First-principles data

Sn3Si3N8 (space group C2), +0.5% uniaxial strain along [001] by r²SCAN => computed energy gap 1.76 eV
Ta5Nb2 (space group I4/mmm, tetragonal), (001)-plane biaxial strain: -4.5% by GGA-PBEsol => computed energy gap 0.00 eV
Y2Ag (space group P-62m, hexagonal) by HSE => computed energy gap 0.00 eV
Ba2TiSnO6 (space group Fm-3m) by B3LYP => computed energy gap 4.92 eV
Ta2Se5 (space group Pmmn, orthorhombic) by DD-r2SCANH => computed energy gap 1.74 eV
Dy2CuO4 (space group I4/mmm) by PBEsol+DMFT (remark: 4f levels left out) => computed energy gap 0.00 eV
FeIn4 (space group Im-3m, cubic) by HSEsol => computed energy gap 0.00 eV
Ba4Sr3MgGe4 (space group Pm, monoclinic) by HSE => computed energy gap 0.48 eV
C7H5Br2NO2 (space group P-1, triclinic), [001] axis strained uniaxially by -2% by r2SCAN+D3(BJ) => computed energy gap 2.91 eV
Rb2CdGeSe4 (space group C2, monoclinic) by HSE => computed energy gap 1.80 eV
LaNi2Sb2 (space group I4/mmm, tetragonal) by HSE12 => computed energy gap 0.00 eV
CaCd2O3 (space group Cmmm, orthorhombic) by HSE => computed energy gap 0.93 eV